Simulation summary

According to HSE, an O_i-In_Ga pair in β-Ga2O3 has a metastable E(0/1−) - E_VBM of 3.18 eV, a metastable E_CBM - E(0/1−) of 1.01 eV, a metastable E(1−/2−) - E_VBM of 2.97 eV and a metastable E_CBM - E(1−/2−) of 1.22 eV.
At the HSE level, a Si_Al-Ga_Al pair in corundum (Al2O3) (remark: some electrons of Ga_Al–Si_Al(-3) may be the host's own) shows a metastable E(2−/3−) - E_VBM of 6.92 eV and a metastable E_CBM - E(2−/3−) of 1.19 eV.
According to r²SCAN, a Mg_Hf-La_Hf pair in HfO2 (Pca21) has a metastable E(1−/2−) - E_VBM of 0.92 eV and a metastable E(2−/3−) - E_VBM of 0.90 eV.
According to HSE, a N_i-H_i pair in wurtzite AlN (P63mc) has a metastable E(0/1−) - E_VBM of 5.46 eV, a metastable E_CBM - E(0/1−) of 0.14 eV, a metastable E(1−/2−) - E_VBM of 3.38 eV and a metastable E_CBM - E(1−/2−) of 2.22 eV.